Formula & Symmetry & System & Method & E(ε) − E(0) [meV atom⁻¹] & Direction-averaged in-plane stress σ$_{ip}$ (positive for tension) [GPa] \\
\hline
CsRb2InBr3Cl & Pm & +1.6% biaxial strain in the (001) plane & r2SCAN & 0.903 & 0.219 \\